DFT results

We ran optB88-vdW//rev-vdW-DF2 on SiBr<sub>2</sub>* on Si-terminated C54-TiSi<sub>2</sub>(111) (remark: the same calculation in rev-vdW-DF2 missed its lab check on binding energies; some starts fell apart, so it may be short-lived) and found that its Gibbs free energy change on adsorption (harmonic) at 200 °C and 10 Pa is -0.66 eV, its Gibbs free energy change on adsorption (harmonic) at 300 °C and 10 Pa is -0.39 eV and its Gibbs free energy change on adsorption (harmonic) at 400 °C and 10 Pa is -0.13 eV. We ran rev-vdW-DF2 on surface-bound SiCl<sub>3</sub>OH on silicon-terminated tetragonal MoSi<sub>2</sub>(112) (remark: this method missed its lab check on binding energies) and found that its Gibbs free energy change on adsorption (harmonic) at 200 °C and 10 Pa is 0.73 eV, its Gibbs free energy change on adsorption (harmonic) at 300 °C and 10 Pa is 0.99 eV and its Gibbs free energy change on adsorption (harmonic) at 400 °C and 10 Pa is 1.24 eV. When AlCl adsorbed on the Mo (110) facet is calculated with rev-vdW-DF2 (remark: this method missed its lab check on binding energies; some starts fell apart, so it may be short-lived), the Gibbs free energy change on adsorption (harmonic) at 200 °C and 10 Pa is -1.55 eV, the Gibbs free energy change on adsorption (harmonic) at 300 °C and 10 Pa is -1.32 eV and the Gibbs free energy change on adsorption (harmonic) at 400 °C and 10 Pa is -1.09 eV. We ran optB88-vdW//rev-vdW-DF2 on O<sub>2</sub> adsorbed on the Ru (0001) facet (remark: the same calculation in rev-vdW-DF2 missed its lab check on binding energies; some starts fell apart, so it may be short-lived) and found that its Gibbs free energy change on adsorption (harmonic) at 200 °C and 10 Pa is 0.13 eV, its Gibbs free energy change on adsorption (harmonic) at 300 °C and 10 Pa is 0.36 eV and its Gibbs free energy change on adsorption (harmonic) at 400 °C and 10 Pa is 0.59 eV. When CH3CCH adsorbed on Rh(111) is calculated with r²SCAN+rVV10//rev-vdW-DF2 (remark: the same calculation in rev-vdW-DF2 missed its lab check on binding energies; the slab's lower magnetic state isn't used), the Gibbs free energy change on adsorption (harmonic) at 200 °C and 10 Pa is -1.84 eV, the Gibbs free energy change on adsorption (harmonic) at 300 °C and 10 Pa is -1.58 eV and the Gibbs free energy change on adsorption (harmonic) at 400 °C and 10 Pa is -1.32 eV. We ran rev-vdW-DF2 on I2 on the Ni/Si-terminated (111) surface of NiSi (remark: this method missed its lab check on binding energies; some starts fell apart, so it may be short-lived) and found that its Gibbs free energy change on adsorption (harmonic) at 200 °C and 10 Pa is 0.15 eV, its Gibbs free energy change on adsorption (harmonic) at 300 °C and 10 Pa is 0.38 eV and its Gibbs free energy change on adsorption (harmonic) at 400 °C and 10 Pa is 0.60 eV. When surface-bound WCl<sub>6</sub> on silicon-terminated tetragonal WSi<sub>2</sub>(112) is calculated with RPBE//rev-vdW-DF2 (remark: the same calculation in rev-vdW-DF2 missed its lab check on binding energies; some starts fell apart, so it may be short-lived), the Gibbs free energy change on adsorption (harmonic) at 200 °C and 10 Pa is -0.08 eV, the Gibbs free energy change on adsorption (harmonic) at 300 °C and 10 Pa is 0.15 eV and the Gibbs free energy change on adsorption (harmonic) at 400 °C and 10 Pa is 0.39 eV. When PH<sub>3</sub>/δ-Ni<sub>2</sub>Si(100) (Ni-terminated, axes b < a < c) is calculated with rev-vdW-DF2 (remark: this method missed its lab check on binding energies), the Gibbs free energy change on adsorption (harmonic) at 200 °C and 10 Pa is -0.38 eV, the Gibbs free energy change on adsorption (harmonic) at 300 °C and 10 Pa is -0.16 eV and the Gibbs free energy change on adsorption (harmonic) at 400 °C and 10 Pa is 0.06 eV. When cyclo-CH<sub>2</sub>CH<sub>2</sub>CH<sub>2</sub>CHCH_ads at the Co/Si-terminated CoSi<sub>2</sub>(110) surface is calculated with optB88-vdW//rev-vdW-DF2 (remark: the same calculation in rev-vdW-DF2 missed its lab check on binding energies), the Gibbs free energy change on adsorption (harmonic) at 200 °C and 10 Pa is -0.10 eV, the Gibbs free energy change on adsorption (harmonic) at 300 °C and 10 Pa is 0.18 eV and the Gibbs free energy change on adsorption (harmonic) at 400 °C and 10 Pa is 0.46 eV. We ran RPBE//rev-vdW-DF2 on AlCl3 adsorbed on W(110) (remark: the same calculation in rev-vdW-DF2 missed its lab check on binding energies; some starts fell apart, so it may be short-lived) and found that its Gibbs free energy change on adsorption (harmonic) at 200 °C and 10 Pa is -0.19 eV, its Gibbs free energy change on adsorption (harmonic) at 300 °C and 10 Pa is 0.06 eV and its Gibbs free energy change on adsorption (harmonic) at 400 °C and 10 Pa is 0.30 eV. When SiCl<sub>2</sub>(CH<sub>3</sub>)<sub>2</sub> adsorbed on the Ir (111) facet is calculated with r²SCAN+rVV10//rev-vdW-DF2 (remark: the same calculation in rev-vdW-DF2 missed its lab check on binding energies), the Gibbs free energy change on adsorption (harmonic) at 200 °C and 10 Pa is 0.45 eV, the Gibbs free energy change on adsorption (harmonic) at 300 °C and 10 Pa is 0.69 eV and the Gibbs free energy change on adsorption (harmonic) at 400 °C and 10 Pa is 0.93 eV. We ran optB88-vdW//rev-vdW-DF2 on CH3CHCH2 adsorbed on Hf/N-terminated HfN(100) (remark: the same calculation in rev-vdW-DF2 missed its lab check on binding energies; the program warned about an electronic state) and found that its Gibbs free energy change on adsorption (harmonic) at 200 °C and 10 Pa is 0.12 eV, its Gibbs free energy change on adsorption (harmonic) at 300 °C and 10 Pa is 0.38 eV and its Gibbs free energy change on adsorption (harmonic) at 400 °C and 10 Pa is 0.65 eV. When CH3NC(CH3)NCO adsorbed on Cu(111) is calculated with r²SCAN+rVV10//rev-vdW-DF2 (remark: the same calculation in rev-vdW-DF2 missed its lab check on binding energies), the Gibbs free energy change on adsorption (harmonic) at 200 °C and 10 Pa is -0.26 eV, the Gibbs free energy change on adsorption (harmonic) at 300 °C and 10 Pa is 0.03 eV and the Gibbs free energy change on adsorption (harmonic) at 400 °C and 10 Pa is 0.31 eV. When NbI<sub>5</sub> on Si-terminated NbSi<sub>2</sub>(10-12) is calculated with RPBE//rev-vdW-DF2 (remark: the same calculation in rev-vdW-DF2 missed its lab check on binding energies; some starts fell apart, so it may be short-lived), the Gibbs free energy change on adsorption (harmonic) at 200 °C and 10 Pa is -0.07 eV, the Gibbs free energy change on adsorption (harmonic) at 300 °C and 10 Pa is 0.22 eV and the Gibbs free energy change on adsorption (harmonic) at 400 °C and 10 Pa is 0.51 eV.